Simulation summary

Formula & Space group & Method & Static index of refraction (electronic only) & Electronic dielectric constant & Index of refraction n for 589 nm light & Long-wavelength refractive-index anisotropy & Birefringence at a wavelength of 589 nm & νd \\
\hline
Cs2Ca3F8 & C2/m, no. 12 & r2SCAN shifted to the HSE06 gap & 1.41 & 1.99 & 1.42 & 0.011 & 0.011 & 87 \\